First-principles data

With PBEsol, we obtain for a neutral Hf vacancy in HfCr2 [Fd-3m] (24-atom cell, Hf-rich) a formation energy of 5.63 eV.

Calculations on a neutral interstitial O atom (Oᵢ) in Ba₃CaSr₂ [Cmmm] (24-atom supercell, referenced to the pure elements) with PBEsol yield a formation energy of -5.13 eV.

Calculations on the neutral Cd vacancy (V_Cd) (site 1 of 4) in Cd₂SSe₂Zn [Pm] (48-atom supercell, referenced to the pure elements) with r²SCAN yield a formation energy of 3.68 eV.

Calculations on the neutral Si vacancy (V_Si) (site 1 of 6) in Ge₄Si₃Sn [Pm] (32-atom supercell, referenced to the pure elements) with PBEsol (remark: doubtful) yield a formation energy of 1.84 eV.